crystal & symmetry & functional & hole conductivity effective mass (directional harmonic mean) [m_e] \\
\hline
ordered Cs$_{0.5}$Rb$_{0.5}$H & No. 123 & DFT-LDA & 0.400 \\